When electrons in AgBiS2 (R-3m) is calculated with HSE06 with spin–orbit coupling, the thermopower S with 1e+18 carriers/cm³ at 600 K is -502 μV/K, the thermopower S with 1e+19 carriers/cm³ at 600 K is -334 μV/K, the thermopower S with 1e+20 carriers/cm³ at 600 K is -145 μV/K and the thermopower S with 1e+21 carriers/cm³ at 600 K is -54 μV/K. We ran HSE06 with spin–orbit coupling on electrons in Ga3AlSb4 (P-43m) and found that its thermopower S with 1e+18 carriers/cm³ at 600 K is -477 μV/K, its thermopower S with 1e+19 carriers/cm³ at 600 K is -284 μV/K, its thermopower S with 1e+20 carriers/cm³ at 600 K is -126 μV/K and its thermopower S with 1e+21 carriers/cm³ at 600 K is -65 μV/K. When electron carriers in rhombohedral BaGa2As2O7 (R32) is calculated with r²SCAN with spin–orbit coupling, the thermopower S with 1e+18 carriers/cm³ at 600 K is -728 μV/K, the thermopower S with 1e+19 carriers/cm³ at 600 K is -530 μV/K, the thermopower S with 1e+20 carriers/cm³ at 600 K is -331 μV/K and the thermopower S with 1e+21 carriers/cm³ at 600 K is -134 μV/K. When hole-type charge carriers in orthorhombic tantala (Pbam) is calculated with r²SCAN with spin–orbit coupling (remark: The holes are so heavy that they may hop rather than move in bands, which the calculation assumes), the thermopower S with 1e+18 carriers/cm³ at 600 K is 797 μV/K, the thermopower S with 1e+19 carriers/cm³ at 600 K is 599 μV/K, the thermopower S with 1e+20 carriers/cm³ at 600 K is 401 μV/K and the thermopower S with 1e+21 carriers/cm³ at 600 K is 206 μV/K.